Within HSE06 with r2SCAN's spin-orbit shift, the MoS2/BiOBr vdW heterojunction is found to have a calculated bandgap of BiOBr of 3.08 eV and a calculated bandgap of MoS2 of 2.07 eV. Within r2SCAN+rVV10 with HSE06 band edges, the ZnRh2O4 (100)/InP (100) heterojunction, lattice match 2 is found to have a VBM of ZnRh2O4 relative to InP of -0.999 eV and a CBM of ZnRh2O4 relative to InP of 0.553 eV. Within DFT-r2SCAN, MoZnAl2 (I4/mmm) is found to have a V/N of 14.6 Å^3/atom. Within DFT-r2SCAN, BaLaSi2 (Cmcm) is found to have a theoretical density of 4.65 g/cm3, an E_hull (compound itself excluded from the hull) of -19 meV per atom, a crystal binding energy relative to isolated atoms of 4.51 eV atom⁻¹ and a total DOS at the Fermi energy of 0.20 per eV per atom. Within DFT-r2SCAN, Hf2NiAl3 (R-3m) is found to have a magnetic moment per atom of 0.00 μB per atom. LaFeO3 (100) covered by trigonal Si3N4 (10-10) was studied in r2SCAN+rVV10, where its work of separation W_sep equals 3.39 J m-2, its smallest cross-interface atomic separation equals 1.65 Å and its interface dipole barrier equals 3.12 eV. Ba2CuScO4 (P4/mmm) was studied in DFT-r2SCAN, where its W_adh with Pd(001) (DFT, r²SCAN) equals 1.11 J m-2, its γ_int with Pd(001) (r2SCAN) equals 1.54 J m-2 and its r2SCAN wetting ratio with Pd(001) equals 0.32. the BaWO4 (101)/MgSiN2 (010) heterojunction was studied in r2SCAN+rVV10 with HSE06 band edges, where its VBM of BaWO4 relative to MgSiN2 equals -2.78 eV and its CBM of BaWO4 relative to MgSiN2 equals -2.16 eV. R-3m RbLuO2(0001) on I41/amd YPO4(100) was studied in r2SCAN+rVV10, where its work of separation W_sep equals 0.315 J m-2, its smallest cross-interface atomic separation equals 3.08 Å and its interface dipole barrier equals -0.671 eV. Within r2SCAN+rVV10 with HSE06 band edges, the Ag2SeO4 (011)/orthorhombic SrZrO3 (001) heterojunction is found to have a VBM of Ag2SeO4 relative to SrZrO3 of -0.402 eV and a CBM of Ag2SeO4 relative to SrZrO3 of -3.67 eV. the HfSe2/GeS vdW heterojunction was studied in r2SCAN+rVV10 with HSE06 band edges (remark: this method failed a lab check: barrier for holes), where its VBM of GeS relative to HfSe2 equals 0.328 eV. BaF2 (110) covered by LiC (011), lattice match 2 was studied in r2SCAN+rVV10, where its work of separation W_sep equals 0.528 J m-2, its smallest cross-interface atomic separation equals 1.86 Å and its interface dipole barrier equals 1.26 eV. Within r2SCAN+rVV10, SiSe2 (010) covered by CoPt (001) (remark: this method failed a lab check: work of separation) is found to have a work of separation W_sep of 1.90 J m-2. Within r2SCAN+rVV10, Sr3P4 (100) covered by Ag (100), lattice match 3 is found to have a smallest cross-interface atomic separation of 2.49 Å. Within r2SCAN+rVV10, Ba2ZnAs2 (010) covered by NdCd (110) (remark: this method failed a lab check: work of separation) is found to have a work of separation W_sep of 0.876 J m-2. Within r2SCAN+rVV10, InSe (0001) (P63/mmc) covered by K (110) (remark: this method failed a lab check: work of separation) is found to have a work of separation W_sep of 0.882 J m-2. Within r2SCAN+rVV10, I-42d AgAlS2(110) on I-42d ZnGeP2(110) is found to have a work of separation W_sep of 1.58 J m-2, a smallest cross-interface atomic separation of 2.30 Å and an interface dipole barrier of 0.0500 eV. ScNi2 (111) covered by Pt3Ge (101) was studied in r2SCAN+rVV10, where its work of separation W_sep equals 4.30 J m-2, its smallest cross-interface atomic separation equals 2.35 Å and its Φ(Pt3Ge) − Φ(ScNi2) equals 1.61 eV. P63/mmc Ru(10-10) on I4/mmm TiAl3(112), fit 2 was studied in r2SCAN+rVV10, where its work of separation W_sep equals 4.84 J m-2, its smallest cross-interface atomic separation equals 2.30 Å and its Φ(Ru) − Φ(TiAl3) equals 0.658 eV. CuAu3 (100) on top of tetragonal BaTiO3 (100), lattice match 3 was studied in r2SCAN+rVV10 with HSE06 band edges (remark: this method failed a lab check: a barrier's change between two metals on one substrate), where its Ec − EF at the interface equals 0.120 eV and its EF − Ev at the interface equals 3.16 eV. Within DFT-r2SCAN, phosphorus in silver at 400 K is found to have a GB segregation free energy of -0.495 eV, an E_seg,min of -0.754 eV and a volume change per solute atom of -1.36 Å3. α-W (111) covered by TiGe2 (010) was studied in r2SCAN+rVV10, where its work of separation W_sep equals 4.11 J m-2, its smallest cross-interface atomic separation equals 2.50 Å and its Φ(TiGe2) − Φ(W) equals 0.367 eV. Se (10-10) covered by ZrRu (110) was studied in r2SCAN+rVV10, where its smallest cross-interface atomic separation equals 2.36 Å and its interface dipole barrier equals -0.491 eV. AgInTe2 (110) covered by Al (110) was studied in r2SCAN+rVV10 (remark: this method failed a lab check: work of separation), where its work of separation W_sep equals 0.851 J m-2. Within r2SCAN+rVV10, the In (101)/ZrO2 (210) (polar orthorhombic hafnia structure) interface is found to have an equilibrium interface separation deq of 2.03 Å. Ca4P2O (001) covered by HfSi (210) was studied in r2SCAN+rVV10, where its smallest cross-interface atomic separation equals 2.56 Å and its interface dipole barrier equals 1.71 eV. Pm-3m YB6(110) on I-42d CuInS2(110) was studied in r2SCAN+rVV10 with HSE06 band edges (remark: this method failed a lab check: a barrier's change between two metals on one substrate), where its Ec − EF at the interface equals 0.235 eV and its EF − Ev at the interface equals 0.953 eV. Sb2Te3 (0001) covered by Ba2CaWO6 (101) was studied in r2SCAN+rVV10, where its work of separation W_sep equals 0.396 J m-2, its smallest cross-interface atomic separation equals 3.11 Å and its interface dipole barrier equals -1.19 eV. Within r2SCAN+rVV10, F-43m LiZnN(110) on F-43m BAs(110) is found to have a work of separation W_sep of 2.75 J m-2, a smallest cross-interface atomic separation of 1.56 Å and an interface dipole barrier of -3.08 eV. AlP (100) covered by PdAs2 (100) was studied in r2SCAN+rVV10, where its smallest cross-interface atomic separation equals 2.27 Å and its interface dipole barrier equals -0.0889 eV. Within r2SCAN+rVV10, NdSe (100) covered by YSe (100) is found to have a work of separation W_sep of 1.49 J m-2, a smallest cross-interface atomic separation of 2.85 Å and a Φ(YSe) − Φ(NdSe) of -0.0800 eV. Within r2SCAN+rVV10 with HSE06 band edges, Im-3m Mo(110) on C2/m Ga2O3(100) (remark: this method failed a lab check: a barrier's change between two metals on one substrate) is found to have an Ec − EF at the interface of 0.149 eV and an EF − Ev at the interface of 4.02 eV.